{"formula": "In0.5625Al0.0625Ga0.375P/AlGaAs (31.25% Al) heterojunction, coherently strained to (110)-oriented GaAs", "xc": "HSE06+SOC", "CBM of the second layer relative to the first layer [eV]": 0.079, "VBM of the first layer relative to the second layer [eV]": -0.288, "calculated energy gap of the first layer [eV]": 1.928, "calculated energy gap of the second layer [eV]": 1.719}
{"formula": "CdTe/ZnCdTe (25% Zn) heterojunction, coherently strained to (110)-oriented CdTe", "xc": "HSE06+SOC", "CBM of the second layer relative to the first layer [eV]": 0.006, "VBM of the first layer relative to the second layer [eV]": -0.044, "calculated energy gap of the first layer [eV]": 1.266, "calculated energy gap of the second layer [eV]": 1.229}